At the r2SCAN+rVV10 level, a surface O atom (bonded to 2 Hf, and to Zr of the adsorbate; 0.1 Å above the adsorbate-free surface's top heavy atom) beside the adsorbed product of the step ZrCp(NMe2)3 → Zr(C5H5)(NMe2)2* + NMe2* on bare, unpassivated (-111) surface of the monoclinic polymorph of HfO2 (θ = 0.76 nm⁻²) (remark: the product may have lower forms) shows a shortest O–Hf bond length of 2.08 Å, a max. O-Hf bond distance of 2.29 Å and a d(O–Zr_ads) of 1.97 Å.